Relaxed structures from a DFT study of Al on Zr's site next to Ta on Zr's site in ZrO2 (P21/c)

They can include metastable forms and reference structures, such as a clean host or a free molecule. Learned potentials proposed many of the starting structures, and made any amorphous part.

A periodic cell (AlO96TaZr46), relaxed in HSE06:
144
Lattice="-4.2653 -10.3944 -5.2491 4.2653 -10.3944 5.2491 -11.1837 5.1972 5.2491" pbc="T T T"
Zr -3.373 -10.21 -3.747
O -4.934 -9.062 -2.769
O -4.541 -11.718 -2.471
O -4.469 -6.524 -2.492
O -7.738 -9.498 -1.868
O -2.581 -4.265 -1.852
O -2.633 -14.696 -1.848
O -2.613 -9.505 -1.842
Zr -6.05 -10.606 -1.488
Zr -6.016 -5.395 -1.516
Zr -3.807 -13.207 -1.098
Zr -8.94 -8.013 -1.1
Zr -3.793 -8.02 -1.109
O -2.106 -17.294 -0.78
O -7.265 -12.077 -0.772
O -2.109 -12.094 -0.782
O -12.421 -6.871 -0.768
O -7.239 -6.883 -0.783
O -2.104 -6.886 -0.789
O -0.225 -19.77 -0.23
O -0.225 -14.352 -0.129
O -5.37 -14.328 -0.145
O -10.508 -9.127 -0.134
O -5.367 -9.124 -0.125
O -0.236 -9.12 -0.133
O -10.521 -3.938 -0.128
O -5.269 -3.897 -0.125
O -0.264 -3.929 -0.122
O -4.927 -11.657 0.142
O -10.066 -6.47 0.118
O -4.918 -6.442 0.137
O -3.038 -13.9 0.781
O -8.175 -8.711 0.772
O -3.04 -8.69 0.787
O -13.384 -3.509 0.779
O -8.168 -3.519 0.771
O -2.915 -3.438 0.773
Zr -1.357 -17.989 1.102
Zr -6.503 -12.781 1.107
Zr -1.336 -12.776 1.104
Zr -11.644 -7.585 1.092
Zr -6.484 -7.563 1.105
Zr -1.333 -7.571 1.093
Zr -11.666 -2.38 1.08
Zr -6.48 -2.373 1.096
Ta -1.311 -2.295 1.086
Zr -4.237 -15.379 1.521
Zr 0.892 -15.381 1.518
Zr -9.398 -10.178 1.524
Zr -4.246 -10.169 1.537
Zr 0.908 -10.166 1.529
Zr -9.401 -4.979 1.522
Zr 0.897 -4.958 1.503
Zr -4.22 -4.947 1.52
Zr -4.264 0.226 1.514
O -2.53 -16.51 1.848
O -7.699 -11.303 1.846
O -2.536 -11.295 1.844
O -2.54 -6.079 1.825
O -2.511 -0.962 1.821
O -7.693 -0.9 1.83
O -12.827 -6.104 1.852
O -7.701 -6.112 1.854
O -0.687 -3.768 2.427
O -5.803 -14.265 2.493
O -0.65 -14.248 2.499
O -10.97 -9.07 2.498
O -5.813 -9.051 2.505
O -0.652 -9.054 2.501
O -10.971 -3.863 2.491
O -5.808 -3.857 2.491
O -5.806 1.338 2.49
O -5.364 -16.922 2.746
O -10.526 -11.743 2.748
O -0.223 -6.514 2.743
O -10.522 -1.322 2.738
O -5.359 -1.325 2.743
O -5.366 -11.73 2.757
O -0.195 -11.718 2.759
O -10.502 -6.533 2.751
O -5.354 -6.508 2.764
O -8.625 -14.668 3.389
O -3.462 -14.685 3.403
O -8.634 -9.486 3.408
O -3.479 -9.484 3.409
O 1.706 -9.494 3.404
O -8.631 -4.285 3.394
O -3.469 -4.266 3.384
O -8.639 0.927 3.391
Zr -6.938 -15.82 3.721
Zr -12.09 -10.628 3.713
Zr -6.95 -10.634 3.741
Zr -1.779 -10.613 3.726
Zr -12.081 -5.418 3.722
Zr -6.941 -5.419 3.734
Zr -1.789 -5.424 3.722
Zr -12.077 -0.215 3.722
Zr -6.953 -0.206 3.719
Zr -9.905 -13.286 4.144
Zr -4.685 -13.218 4.149
Zr 0.566 -13.144 4.143
Zr 0.489 -8.043 4.131
Zr -9.845 -2.813 4.136
Zr -9.837 -8.016 4.153
Zr -4.707 -8.022 4.161
Zr -4.699 -2.816 4.157
Zr -9.885 2.424 4.155
O -8.164 -12.105 4.465
O -2.975 -12.091 4.466
O 2.339 -11.997 4.519
O -8.151 -6.873 4.497
O -2.999 -6.871 4.465
O -8.145 -1.687 4.454
O -6.263 -9.141 5.132
O -1.108 -9.132 5.123
O -6.264 -3.938 5.122
O -10.973 -11.716 5.376
O -5.812 -11.674 5.374
O -0.626 -11.651 5.372
O -10.961 -6.466 5.377
O -5.823 -6.479 5.429
O -0.656 -6.463 5.375
O -10.953 -1.258 5.361
O -5.813 -1.266 5.373
O -10.842 3.686 5.644
O -9.092 -8.686 6.046
O -3.916 -8.706 6.016
O 1.22 -8.715 6.027
O -9.087 -3.497 6.01
O -3.935 -3.519 6.029
O -9.033 1.637 6.003
Zr -2.228 -7.566 6.345
Zr -7.387 -2.379 6.349
Zr -7.413 -7.539 6.411
Zr -5.137 -10.163 6.773
Zr -5.174 -4.982 6.81
O -8.588 -11.292 7.087
O -8.593 -6.071 7.149
O -3.462 -6.126 7.111
O -8.599 -0.914 7.095
O -6.769 -3.876 7.738
O -6.698 -9.027 7.754
O -6.36 -6.43 8.142
Al -7.916 -5.302 8.781

A periodic cell (AlO96TaZr46, charge -1, net moment 1 μB), relaxed in HSE06:
144
Lattice="-4.2653 -10.3944 -5.2491 4.2653 -10.3944 5.2491 -11.1837 5.1972 5.2491" pbc="T T T"
Ta -3.41 -10.238 -3.735
O -4.911 -9.08 -2.786
O -4.474 -6.534 -2.496
O -4.455 -11.675 -2.439
O -2.639 -9.528 -1.882
O -2.575 -4.271 -1.85
O -2.584 -14.686 -1.841
O -7.745 -9.465 -1.833
Zr -6.061 -10.614 -1.507
Zr -6.016 -5.391 -1.517
Zr -3.805 -13.216 -1.098
Zr -8.949 -8.003 -1.09
Zr -3.791 -8.022 -1.118
O -2.101 -17.298 -0.781
O -7.272 -12.081 -0.758
O -2.101 -12.095 -0.774
O -12.368 -6.913 -0.795
O -7.241 -6.871 -0.775
O -2.094 -6.898 -0.801
O -0.249 -19.751 -0.203
O -0.218 -14.354 -0.124
O -5.377 -14.325 -0.121
O -10.503 -9.133 -0.126
O -5.369 -9.113 -0.133
O -0.245 -9.129 -0.142
O -10.534 -3.941 -0.124
O -5.318 -3.892 -0.136
O -0.212 -3.942 -0.13
O -4.938 -11.662 0.15
O -10.057 -6.462 0.125
O -4.907 -6.435 0.128
O -3.035 -13.904 0.784
O -8.18 -8.697 0.794
O -3.036 -8.703 0.77
O -13.439 -3.547 0.794
O -8.181 -3.511 0.776
O -2.982 -3.431 0.757
Zr -1.354 -18 1.093
Zr -6.506 -12.785 1.112
Zr -1.334 -12.776 1.109
Zr -11.654 -7.584 1.092
Zr -6.477 -7.559 1.101
Zr -1.336 -7.57 1.093
Zr -11.692 -2.397 1.085
Zr -6.477 -2.372 1.091
Zr -1.248 -2.243 1.071
Zr -4.237 -15.38 1.525
Zr 0.891 -15.38 1.522
Zr -9.398 -10.179 1.525
Zr -4.252 -10.172 1.528
Zr 0.899 -10.165 1.518
Zr -9.404 -4.977 1.521
Zr 0.905 -4.959 1.516
Zr -4.208 -4.918 1.497
Zr -4.246 0.224 1.536
O -2.528 -16.505 1.844
O -2.546 -11.303 1.845
O -12.87 -6.119 1.848
O -7.702 -6.104 1.849
O -2.531 -6.072 1.815
O -7.699 -0.903 1.827
O -7.701 -11.304 1.854
O -2.563 -0.886 1.886
O -5.809 -14.265 2.503
O -0.644 -14.249 2.497
O -10.958 -9.07 2.501
O -5.817 -9.061 2.499
O -0.666 -9.057 2.493
O -10.983 -3.868 2.489
O -5.809 -3.858 2.491
O -0.634 -3.822 2.501
O -5.816 1.344 2.498
O -5.361 -16.919 2.742
O -10.519 -11.757 2.747
O -10.523 -6.532 2.749
O -0.217 -6.53 2.744
O -10.528 -1.33 2.738
O -5.372 -1.328 2.75
O -5.371 -11.732 2.764
O -0.202 -11.71 2.751
O -5.363 -6.521 2.757
O -8.634 -14.689 3.394
O -3.469 -14.683 3.407
O -8.642 -9.505 3.425
O -3.481 -9.484 3.399
O 1.699 -9.477 3.383
O -8.639 -4.292 3.398
O -3.469 -4.267 3.387
O -8.638 0.915 3.381
Zr -6.935 -15.822 3.717
Zr -12.078 -10.634 3.717
Zr -6.958 -10.645 3.748
Zr -1.78 -10.612 3.726
Zr -12.096 -5.426 3.712
Zr -6.937 -5.423 3.724
Zr -1.773 -5.408 3.715
Zr -12.066 -0.21 3.727
Zr -6.954 -0.204 3.718
Zr -9.923 -13.311 4.147
Zr 0.483 -8.042 4.128
Zr -9.849 -2.815 4.136
Zr -4.692 -13.218 4.154
Zr 0.593 -13.128 4.158
Zr -9.84 -8.018 4.153
Zr -4.703 -8.021 4.151
Zr -4.699 -2.819 4.158
Zr -9.872 2.432 4.153
O 2.326 -11.943 4.44
O -8.173 -12.135 4.471
O -2.991 -12.083 4.467
O -8.145 -6.888 4.477
O -2.994 -6.877 4.453
O -8.147 -1.691 4.454
O -6.262 -9.145 5.125
O -1.114 -9.123 5.114
O -6.269 -3.943 5.123
O -10.969 -11.715 5.376
O -5.833 -11.682 5.381
O -0.64 -11.641 5.37
O -10.957 -6.471 5.373
O -5.819 -6.48 5.411
O -0.656 -6.454 5.37
O -10.955 -1.267 5.367
O -5.816 -1.269 5.376
O -10.66 3.759 5.579
O -9.093 -8.683 6.049
O -3.919 -8.706 6.012
O 1.205 -8.69 6.03
O -9.097 -3.491 6.005
O -3.945 -3.517 6.036
O -9.005 1.611 6.002
Zr -2.225 -7.57 6.335
Zr -7.389 -2.384 6.35
Zr -7.407 -7.54 6.402
Zr -5.139 -10.167 6.77
Zr -5.179 -4.994 6.807
O -8.594 -11.302 7.085
O -3.457 -6.122 7.097
O -8.585 -6.048 7.103
O -8.594 -0.928 7.103
O -6.704 -9.037 7.743
O -6.781 -3.888 7.748
O -6.353 -6.445 8.095
Al -7.944 -5.313 8.768

A periodic cell (AlO96TaZr46), relaxed in DD-r2SCAN (20.6% exact exchange):
144
Lattice="-4.2734 -10.3983 -5.2344 4.2734 -10.3983 5.2344 -11.1317 5.1992 5.2344" pbc="T T T"
Zr -3.384 -10.218 -3.733
O -4.943 -9.066 -2.75
O -4.535 -11.725 -2.469
O -4.461 -6.53 -2.49
O -2.653 -14.723 -1.822
O -7.74 -9.521 -1.844
O -2.633 -9.531 -1.815
O -2.598 -4.284 -1.827
Zr -6.041 -10.606 -1.481
Zr -6.006 -5.393 -1.511
Zr -3.806 -13.206 -1.092
Zr -8.922 -8.011 -1.096
Zr -3.793 -8.018 -1.102
O -2.09 -17.323 -0.794
O -7.237 -12.101 -0.781
O -2.093 -12.121 -0.797
O -12.378 -6.894 -0.781
O -7.209 -6.906 -0.796
O -2.088 -6.91 -0.804
O -0.241 -19.772 -0.215
O -0.236 -14.357 -0.121
O -5.365 -14.335 -0.136
O -10.488 -9.132 -0.126
O -5.363 -9.13 -0.114
O -0.247 -9.124 -0.125
O -10.503 -3.94 -0.119
O -5.265 -3.899 -0.116
O -0.277 -3.927 -0.111
O -4.908 -11.661 0.138
O -10.032 -6.47 0.113
O -4.898 -6.443 0.132
O -3.045 -13.884 0.8
O -8.166 -8.695 0.789
O -3.048 -8.671 0.806
O -13.364 -3.488 0.799
O -8.16 -3.5 0.788
O -2.915 -3.422 0.785
Zr -1.347 -18.006 1.097
Zr -6.483 -12.792 1.107
Zr -1.329 -12.786 1.104
Zr -11.608 -7.592 1.091
Zr -6.462 -7.571 1.104
Zr -1.327 -7.58 1.091
Zr -11.632 -2.386 1.08
Zr -6.459 -2.38 1.094
Ta -1.304 -2.299 1.084
Zr -4.221 -15.392 1.518
Zr 0.891 -15.391 1.515
Zr -9.371 -10.188 1.522
Zr -4.233 -10.178 1.535
Zr 0.907 -10.174 1.527
Zr -9.373 -4.986 1.519
Zr -4.205 -4.953 1.517
Zr 0.895 -4.965 1.501
Zr -4.249 0.22 1.513
O -2.503 -16.498 1.825
O -7.659 -11.288 1.827
O -2.51 -11.278 1.822
O -12.774 -6.086 1.83
O -7.661 -6.094 1.834
O -2.511 -6.059 1.803
O -2.489 -0.951 1.805
O -7.652 -0.88 1.808
O -0.687 -3.765 2.428
O -5.786 -14.271 2.494
O -0.648 -14.251 2.5
O -10.939 -9.071 2.499
O -5.799 -9.053 2.508
O -0.652 -9.057 2.502
O -10.942 -3.862 2.492
O -5.793 -3.858 2.493
O -5.79 1.34 2.49
O -5.334 -16.931 2.733
O -10.481 -11.751 2.737
O -5.336 -11.736 2.746
O -0.18 -11.724 2.746
O -10.459 -6.537 2.739
O -0.208 -6.52 2.731
O -10.478 -1.325 2.727
O -5.329 -1.329 2.732
O -5.323 -6.512 2.751
O -8.604 -14.692 3.401
O -3.456 -14.712 3.414
O -8.616 -9.51 3.419
O -3.475 -9.508 3.42
O 1.7 -9.515 3.411
O -8.612 -4.307 3.404
O -3.462 -4.285 3.392
O -8.62 0.906 3.401
Zr -6.905 -15.82 3.712
Zr -12.045 -10.626 3.705
Zr -6.917 -10.632 3.733
Zr -1.762 -10.612 3.718
Zr -12.036 -5.415 3.714
Zr -6.908 -5.415 3.725
Zr -1.769 -5.419 3.712
Zr -12.031 -0.208 3.714
Zr -6.92 -0.202 3.711
Zr -9.866 -13.285 4.136
Zr -4.66 -13.218 4.139
Zr 0.579 -13.142 4.134
Zr -9.799 -8.013 4.143
Zr 0.498 -8.042 4.121
Zr -9.805 -2.809 4.126
Zr -4.674 -2.812 4.15
Zr -9.845 2.429 4.146
Zr -4.683 -8.018 4.152
O -8.114 -12.129 4.438
O -2.937 -12.117 4.437
O -2.961 -6.892 4.437
O -8.093 -1.709 4.427
O 2.357 -12.008 4.496
O -8.098 -6.895 4.469
O -6.239 -9.144 5.128
O -1.095 -9.137 5.117
O -6.238 -3.941 5.118
O -10.898 -1.254 5.342
O -10.917 -11.714 5.357
O -5.772 -11.676 5.355
O -0.6 -11.654 5.353
O -10.906 -6.465 5.358
O -5.782 -6.479 5.41
O -0.628 -6.465 5.354
O -5.773 -1.264 5.355
O -10.791 3.693 5.622
O -9.063 -8.667 6.049
O -3.9 -8.689 6.018
O 1.223 -8.702 6.028
O -9.057 -3.478 6.012
O -3.919 -3.502 6.033
O -9 1.655 6.005
Zr -2.198 -7.574 6.328
Zr -7.345 -2.386 6.335
Zr -7.369 -7.547 6.395
Zr -5.101 -10.173 6.755
Zr -5.14 -4.991 6.797
O -8.523 -11.273 7.051
O -8.529 -6.054 7.117
O -3.415 -6.11 7.077
O -8.537 -0.895 7.06
O -6.659 -9.029 7.742
O -6.737 -3.88 7.731
O -6.309 -6.432 8.117
Al -7.865 -5.297 8.756

A periodic cell (AlO96TaZr46, charge -1, net moment 1 μB), relaxed in DD-r2SCAN (20.6% exact exchange):
144
Lattice="-4.2734 -10.3983 -5.2344 4.2734 -10.3983 5.2344 -11.1317 5.1992 5.2344" pbc="T T T"
Ta -3.418 -10.243 -3.719
O -4.918 -9.085 -2.764
O -4.465 -6.541 -2.494
O -4.454 -11.687 -2.435
O -2.655 -9.551 -1.857
O -2.605 -14.715 -1.815
O -7.749 -9.493 -1.809
O -2.592 -4.293 -1.827
Zr -6.051 -10.617 -1.499
Zr -6.007 -5.392 -1.512
Zr -3.804 -13.218 -1.091
Zr -8.933 -8.005 -1.086
Zr -3.791 -8.022 -1.112
O -2.085 -17.329 -0.794
O -7.244 -12.107 -0.768
O -2.088 -12.122 -0.785
O -12.326 -6.936 -0.808
O -7.212 -6.899 -0.789
O -2.08 -6.923 -0.815
O -0.264 -19.752 -0.189
O -0.23 -14.36 -0.117
O -5.372 -14.336 -0.113
O -10.483 -9.141 -0.119
O -5.365 -9.122 -0.122
O -0.256 -9.136 -0.134
O -10.515 -3.946 -0.116
O -5.313 -3.899 -0.128
O -0.223 -3.943 -0.123
O -4.92 -11.668 0.146
O -10.026 -6.465 0.121
O -4.888 -6.44 0.123
O -3.042 -13.891 0.804
O -8.173 -8.683 0.813
O -3.043 -8.688 0.789
O -13.415 -3.529 0.809
O -8.174 -3.495 0.794
O -2.984 -3.42 0.768
Zr -1.343 -18.02 1.089
Zr -6.486 -12.799 1.112
Zr -1.328 -12.788 1.108
Zr -11.619 -7.594 1.091
Zr -6.457 -7.571 1.1
Zr -1.331 -7.581 1.091
Zr -11.658 -2.405 1.084
Zr -6.457 -2.382 1.089
Zr -1.244 -2.252 1.069
Zr -4.221 -15.396 1.522
Zr 0.889 -15.392 1.518
Zr -9.371 -10.192 1.523
Zr -4.24 -10.184 1.527
Zr 0.897 -10.176 1.516
Zr -9.376 -4.986 1.519
Zr 0.902 -4.969 1.514
Zr -4.196 -4.929 1.495
Zr -4.234 0.216 1.533
O -2.501 -16.497 1.822
O -7.661 -11.29 1.834
O -2.521 -11.289 1.824
O -12.821 -6.111 1.832
O -7.661 -6.088 1.828
O -2.505 -6.058 1.795
O -7.658 -0.886 1.805
O -2.542 -0.878 1.87
O -5.792 -14.273 2.503
O -0.643 -14.255 2.499
O -10.929 -9.075 2.502
O -5.804 -9.065 2.502
O -0.665 -9.063 2.494
O -10.954 -3.87 2.489
O -5.795 -3.861 2.493
O -0.635 -3.824 2.499
O -5.801 1.343 2.498
O -5.332 -16.931 2.73
O -10.476 -11.767 2.735
O -0.188 -11.718 2.739
O -10.479 -6.538 2.736
O -5.331 -6.526 2.744
O -0.202 -6.538 2.733
O -10.484 -1.335 2.726
O -5.343 -1.333 2.739
O -5.342 -11.741 2.753
O -8.613 -14.715 3.403
O -3.465 -14.714 3.417
O -8.625 -9.532 3.436
O -3.478 -9.51 3.41
O 1.694 -9.5 3.389
O -8.62 -4.317 3.408
O -3.463 -4.29 3.395
O -8.619 0.893 3.39
Zr -6.903 -15.825 3.708
Zr -12.033 -10.635 3.709
Zr -6.926 -10.645 3.74
Zr -1.763 -10.614 3.717
Zr -12.051 -5.426 3.703
Zr -6.904 -5.422 3.715
Zr -1.755 -5.408 3.705
Zr -12.02 -0.206 3.718
Zr -6.922 -0.202 3.71
Zr -9.884 -13.312 4.139
Zr -4.668 -13.221 4.144
Zr 0.604 -13.13 4.147
Zr -9.802 -8.017 4.143
Zr -4.679 -8.02 4.142
Zr 0.493 -8.044 4.119
Zr -9.81 -2.813 4.126
Zr -4.675 -2.817 4.149
Zr -9.831 2.435 4.142
O -8.124 -12.16 4.443
O -2.954 -12.111 4.438
O 2.344 -11.958 4.414
O -8.093 -6.913 4.448
O -2.958 -6.901 4.426
O -8.096 -1.715 4.426
O -6.238 -9.151 5.121
O -1.101 -9.132 5.108
O -6.243 -3.949 5.118
O -0.629 -6.459 5.35
O -10.9 -1.267 5.348
O -10.913 -11.715 5.356
O -5.792 -11.687 5.361
O -0.614 -11.647 5.35
O -10.902 -6.473 5.353
O -5.779 -6.483 5.391
O -5.777 -1.271 5.358
O -10.612 3.766 5.557
O -3.904 -8.691 6.015
O 1.208 -8.679 6.033
O -9.068 -3.473 6.007
O -3.929 -3.502 6.04
O -8.972 1.625 6.002
O -9.064 -8.666 6.052
Zr -2.196 -7.581 6.319
Zr -7.347 -2.394 6.335
Zr -7.363 -7.551 6.385
Zr -5.104 -10.179 6.753
Zr -5.145 -5.004 6.793
O -8.53 -11.286 7.049
O -3.411 -6.107 7.062
O -8.521 -6.033 7.069
O -8.532 -0.912 7.069
O -6.666 -9.041 7.729
O -6.749 -3.895 7.74
O -6.302 -6.451 8.068
Al -7.892 -5.309 8.74

A periodic cell (AlO96TaZr46), relaxed in r2SCAN:
144
Lattice="-4.2817 -10.4501 -5.2588 4.2817 -10.4501 5.2588 -11.1779 5.2251 5.2588" pbc="T T T"
Zr -3.393 -10.267 -3.753
O -4.959 -9.109 -2.766
O -4.545 -11.781 -2.477
O -4.471 -6.561 -2.499
O -2.659 -14.799 -1.826
O -7.765 -9.569 -1.85
O -2.639 -9.58 -1.82
O -2.604 -4.308 -1.832
Zr -6.058 -10.663 -1.485
Zr -6.023 -5.423 -1.514
Zr -3.82 -13.277 -1.101
Zr -8.954 -8.055 -1.103
Zr -3.806 -8.062 -1.111
O -2.096 -17.412 -0.801
O -7.262 -12.163 -0.788
O -2.1 -12.184 -0.805
O -12.421 -6.931 -0.789
O -7.234 -6.942 -0.804
O -2.095 -6.946 -0.812
O -0.24 -19.882 -0.221
O -5.387 -14.407 -0.138
O -0.24 -14.43 -0.123
O -10.528 -9.178 -0.128
O -5.384 -9.174 -0.116
O -0.251 -9.171 -0.127
O -10.543 -3.961 -0.121
O -0.279 -3.95 -0.114
O -5.286 -3.917 -0.119
O -4.922 -11.718 0.141
O -10.065 -6.502 0.115
O -4.913 -6.473 0.135
O -3.057 -13.951 0.807
O -8.196 -8.735 0.797
O -3.059 -8.712 0.813
O -13.412 -3.503 0.807
O -8.19 -3.515 0.797
O -2.927 -3.438 0.792
Zr -1.353 -18.088 1.107
Zr -6.505 -12.85 1.115
Zr -1.334 -12.845 1.111
Zr -11.648 -7.626 1.098
Zr -6.485 -7.603 1.112
Zr -1.331 -7.612 1.099
Zr -11.673 -2.393 1.087
Zr -6.481 -2.387 1.102
Ta -1.312 -2.304 1.09
Zr -4.241 -15.463 1.523
Zr 0.89 -15.464 1.52
Zr -9.408 -10.233 1.527
Zr -4.252 -10.223 1.54
Zr 0.904 -10.22 1.531
Zr -9.41 -5.006 1.524
Zr -4.223 -4.973 1.522
Zr 0.894 -4.985 1.506
Zr -4.269 0.226 1.517
O -2.515 -16.578 1.831
O -7.689 -11.342 1.832
O -2.522 -11.332 1.827
O -12.821 -6.113 1.834
O -7.691 -6.122 1.838
O -2.522 -6.087 1.808
O -2.5 -0.951 1.811
O -7.681 -0.881 1.813
O -0.695 -3.781 2.438
O -5.814 -14.341 2.504
O -0.657 -14.321 2.511
O -10.984 -9.117 2.509
O -5.825 -9.097 2.518
O -0.661 -9.101 2.511
O -10.987 -3.881 2.502
O -5.819 -3.876 2.503
O -5.817 1.347 2.5
O -5.354 -17.016 2.748
O -0.209 -6.553 2.746
O -10.515 -1.332 2.74
O -5.349 -1.336 2.747
O -10.519 -11.811 2.751
O -5.356 -11.795 2.76
O -0.182 -11.783 2.76
O -10.496 -6.571 2.753
O -5.342 -6.544 2.766
O -8.638 -14.767 3.42
O -3.473 -14.788 3.434
O -8.65 -9.56 3.439
O -3.491 -9.557 3.44
O 1.701 -9.565 3.43
O -8.646 -4.331 3.424
O -3.478 -4.308 3.411
O -8.655 0.908 3.421
Zr -6.932 -15.904 3.732
Zr -12.09 -10.684 3.724
Zr -1.772 -10.67 3.738
Zr -1.778 -5.451 3.731
Zr -12.082 -5.447 3.733
Zr -6.935 -5.447 3.745
Zr -12.076 -0.215 3.734
Zr -6.948 -0.207 3.731
Zr -6.945 -10.691 3.753
Zr 0.493 -8.088 4.137
Zr -9.848 -2.828 4.143
Zr -9.908 -13.356 4.154
Zr -4.685 -13.289 4.156
Zr 0.575 -13.212 4.15
Zr -9.841 -8.059 4.16
Zr -4.707 -8.063 4.169
Zr -4.698 -2.831 4.166
Zr -9.888 2.437 4.162
O -8.127 -1.72 4.443
O -8.148 -12.192 4.455
O -2.954 -12.18 4.453
O 2.359 -12.069 4.514
O -8.133 -6.932 4.486
O -2.978 -6.928 4.454
O -1.109 -9.183 5.139
O -6.269 -3.962 5.141
O -6.27 -9.191 5.15
O -10.96 -11.773 5.384
O -5.795 -11.734 5.382
O -0.607 -11.711 5.379
O -10.949 -6.497 5.384
O -5.807 -6.512 5.439
O -0.634 -6.496 5.381
O -10.94 -1.262 5.369
O -5.797 -1.27 5.381
O -10.833 3.707 5.651
O -3.92 -8.73 6.05
O -9.097 -3.494 6.044
O -9.037 1.665 6.038
O -9.103 -8.708 6.081
O 1.222 -8.745 6.059
O -3.941 -3.517 6.065
Zr -7.403 -7.58 6.428
Zr -2.212 -7.606 6.36
Zr -7.377 -2.393 6.366
Zr -5.13 -10.218 6.784
Zr -5.168 -5.01 6.826
O -8.563 -11.327 7.079
O -8.571 -6.082 7.148
O -3.437 -6.138 7.106
O -8.576 -0.898 7.089
O -6.695 -9.072 7.775
O -6.776 -3.9 7.766
O -6.344 -6.462 8.161
Al -7.901 -5.326 8.797

A periodic cell (AlO96TaZr46, charge -1, net moment 1 μB), relaxed in r2SCAN:
144
Lattice="-4.2817 -10.4501 -5.2588 4.2817 -10.4501 5.2588 -11.1779 5.2251 5.2588" pbc="T T T"
Ta -3.43 -10.296 -3.744
O -4.93 -9.136 -2.791
O -4.446 -11.734 -2.451
O -4.478 -6.577 -2.503
O -2.665 -9.604 -1.87
O -2.612 -14.796 -1.815
O -7.775 -9.542 -1.81
O -2.599 -4.319 -1.829
Zr -6.07 -10.675 -1.505
Zr -6.025 -5.422 -1.514
Zr -3.819 -13.288 -1.1
Zr -3.803 -8.067 -1.121
Zr -8.966 -8.048 -1.093
O -2.087 -17.422 -0.804
O -7.268 -12.173 -0.777
O -2.092 -12.187 -0.798
O -12.367 -6.976 -0.816
O -2.085 -6.962 -0.824
O -7.236 -6.935 -0.798
O -0.257 -19.867 -0.191
O -5.398 -14.408 -0.113
O -0.235 -14.434 -0.117
O -10.527 -9.186 -0.119
O -5.388 -9.167 -0.128
O -0.261 -9.183 -0.136
O -10.556 -3.966 -0.118
O -0.225 -3.963 -0.123
O -5.337 -3.917 -0.13
O -4.936 -11.726 0.147
O -10.056 -6.495 0.122
O -4.902 -6.469 0.126
O -3.056 -13.955 0.811
O -8.204 -8.723 0.822
O -3.054 -8.729 0.794
O -13.467 -3.557 0.824
O -8.205 -3.507 0.804
O -3 -3.429 0.781
Zr -1.351 -18.1 1.098
Zr -6.51 -12.858 1.12
Zr -1.333 -12.848 1.115
Zr -11.658 -7.624 1.098
Zr -6.479 -7.604 1.107
Zr -1.335 -7.613 1.099
Zr -11.699 -2.413 1.093
Zr -6.478 -2.389 1.096
Zr -1.246 -2.258 1.073
Zr -4.242 -15.466 1.526
Zr 0.887 -15.465 1.525
Zr -9.409 -10.237 1.528
Zr -4.26 -10.23 1.53
Zr 0.894 -10.223 1.52
Zr -9.413 -5.006 1.524
Zr 0.902 -4.989 1.522
Zr -4.214 -4.947 1.5
Zr -4.252 0.22 1.54
O -2.512 -16.572 1.824
O -7.692 -11.344 1.839
O -2.532 -11.341 1.827
O -12.872 -6.124 1.829
O -7.69 -6.115 1.831
O -2.514 -6.084 1.797
O -7.687 -0.885 1.809
O -2.55 -0.872 1.874
O -5.821 -14.343 2.514
O -0.651 -14.325 2.51
O -10.974 -9.119 2.513
O -5.831 -9.11 2.511
O -0.674 -9.107 2.505
O -11 -3.888 2.501
O -5.823 -3.88 2.504
O -0.641 -3.84 2.512
O -5.829 1.351 2.51
O -5.351 -17.015 2.744
O -10.512 -11.829 2.749
O -10.521 -6.572 2.749
O -0.201 -6.571 2.747
O -10.522 -1.343 2.74
O -5.362 -11.8 2.767
O -0.19 -11.777 2.753
O -5.351 -6.56 2.759
O -5.363 -1.341 2.754
O -8.649 -14.793 3.424
O -3.483 -14.79 3.438
O -3.494 -9.56 3.429
O 1.696 -9.553 3.409
O -8.657 -4.343 3.43
O -3.48 -4.315 3.417
O -8.657 0.894 3.414
O -8.662 -9.584 3.458
Zr -6.93 -15.909 3.729
Zr -12.077 -10.693 3.728
Zr -1.772 -10.672 3.737
Zr -12.096 -5.456 3.723
Zr -6.932 -5.455 3.735
Zr -1.764 -5.439 3.726
Zr -12.064 -0.212 3.738
Zr -6.95 -0.208 3.73
Zr -6.955 -10.704 3.76
Zr 0.489 -8.091 4.136
Zr -9.852 -2.832 4.143
Zr -9.926 -13.383 4.155
Zr -4.692 -13.291 4.162
Zr 0.602 -13.198 4.165
Zr -9.846 -8.063 4.16
Zr -4.703 -8.066 4.158
Zr -4.699 -2.837 4.166
Zr -9.874 2.443 4.16
O 2.349 -12.021 4.429
O -2.973 -6.938 4.441
O -8.129 -1.728 4.441
O -8.159 -12.227 4.463
O -2.971 -12.174 4.454
O -8.128 -6.953 4.463
O -6.27 -9.198 5.142
O -1.115 -9.178 5.13
O -6.276 -3.97 5.142
O -10.954 -11.775 5.384
O -5.817 -11.745 5.389
O -0.62 -11.704 5.377
O -10.944 -6.505 5.379
O -5.804 -6.516 5.419
O -0.634 -6.49 5.376
O -10.942 -1.272 5.375
O -5.801 -1.275 5.384
O -10.643 3.8 5.582
O -3.925 -8.731 6.047
O -9.11 -3.487 6.041
O -9.017 1.644 6.043
O -9.105 -8.708 6.085
O 1.205 -8.718 6.064
O -3.954 -3.515 6.074
Zr -7.397 -7.585 6.416
Zr -2.209 -7.614 6.351
Zr -7.379 -2.401 6.366
Zr -5.132 -10.225 6.782
Zr -5.173 -5.026 6.822
O -8.571 -11.343 7.078
O -8.562 -6.061 7.096
O -3.432 -6.135 7.09
O -8.568 -0.911 7.095
O -6.703 -9.084 7.763
O -6.79 -3.916 7.777
O -6.338 -6.481 8.111
Al -7.926 -5.341 8.777
